Computed values

r²SCAN+SOC predicts that Hf3InN4 [#221] has a formation enthalpy of -1.26 eV per atom.
SevenNet-0 (machine-learned potential) gives AgEuFS [#129] a formation enthalpy of -1.98 eV per atom.
LDA gives HfN2W [#187] (remark: doubtful: it includes the strain energy of another functional's geometry) a formation enthalpy of -1.36 eV per atom.
HSE06 predicts that Ag8Al [#139] has a formation enthalpy of -0.03 eV per atom.
PBEsol gives ordered Mg0.25Cd0.25Zn0.5S [#160] a formation enthalpy of -0.91 eV per atom.
AM05 predicts that Al2Hf3Zn [#123] has a formation enthalpy of -0.30 eV per atom.
SevenNet-0 (machine-learned potential) gives Al4As4BSb [#160] a formation enthalpy of -0.18 eV per atom.
r²SCAN gives ordered Sr0.5Ca0.5Al2PtPb [#38] a formation enthalpy of -0.72 eV per atom.